DFT (r2SCAN) run on phi-AgIn2 (remark: doubtful: the k-mesh, or the interpolation on it, may be too coarse) finished: cell parameter a = 6.852 Å, c = 5.735 Å; vs lab value: a = 6.883, c = 5.615 Å (CuAl2 type)